Calculated properties

With Stillinger-Weber (force field), we obtain for Cd6S2Se3Te in Pm, No. 6 (+1.6% [001] uniaxial strain, lateral dimensions fixed) a total energy per atom referenced to zero strain of 2.265 meV per atom and a uniaxial stress (tension positive) of 1.611 GPa.
Calculations on GaAlSe3 in Cmc21, No. 36 ((010)-plane biaxial strain: +2.4%) with PET-OMat-S+D3(BJ) (machine-learned potential) yield a total energy per atom referenced to zero strain of 11.04 meV per atom and a mean in-plane stress (negative in compression) of 3.144 GPa.
With r2SCAN, we obtain for Ba4Zn2PNAs2 in Pm (-1% biaxial strain in the (001) plane) a total energy per atom referenced to zero strain of 1.394 meV per atom and a mean in-plane stress (negative in compression) of -0.732 GPa.
Calculations on B2 NiMn in Pm-3m (+0.5% biaxial strain in the (001) plane) with MEAM (force field) yield a total energy per atom referenced to zero strain of -0.487 meV per atom and a mean in-plane stress (negative in compression) of -1.176 GPa.
Calculations on MnFe3Si4 in R3, No. 146 ((0001)-plane biaxial strain: +0.8%) with MACE-MPA-0 (machine-learned potential) yield a total energy per atom referenced to zero strain of 1.564 meV per atom and a mean in-plane stress (negative in compression) of 2.794 GPa.
With HSE06, we obtain for silver arsenate in R3c, No. 161 (uniaxial [11-20] strain of +0.5%) (remark: doubtful) a total energy per atom referenced to zero strain of 0.035 meV per atom and a uniaxial stress (tension positive) of 0.152 GPa.
Calculations on 10H-zinc sulfide (shear strain of +0.75% between the [11-20] and [1-100] directions) with Stillinger-Weber (force field) yield a total energy per atom referenced to zero strain of 0.077 meV per atom and a τ_shear of 0.151 GPa.
Calculations on InGa4P2As3 in Imm2, No. 44 (uniaxial [010] strain of -3%) with PET-OMat-S (machine-learned potential) yield a total energy per atom referenced to zero strain of 7.141 meV per atom and a uniaxial stress (tension positive) of -3.293 GPa.